| compound | symmetry | case | functional | surface energy [J m⁻²] |
|---|---|---|---|---|
| ThNiAl | P-62m | (21-30) surface, no spin | r2SCAN | 1.6 |
| BiSn2Ga | #122 | (114) facet | r2SCAN+rVV10 | 0.6 |
| CsH2PO3 | P21/c | (010) surface | r2SCAN | 0.1 |
| Y3Sr2Te6 | #12 | (10-1) facet | r2SCAN+rVV10 | 0.5 |
| Ba4SbCl5 | #71 | (015) facet | r2SCAN | 0.3 |
| Ta7P16O56 | #2 | (100) facet | r2SCAN | 0.7 |
| Al3NiZr2 | #166 | (01-12) facet, NSP calculation | PBEsol | 2.1 |
| CdCa2N2 | #139 | (110) facet | r2SCAN | 0.6 |